Task: estimate the PBEsol result for TiSi6C7 in R3m.
Answer: theoretical smallest valence-to-conduction band gap at the same k-point 1.408 eV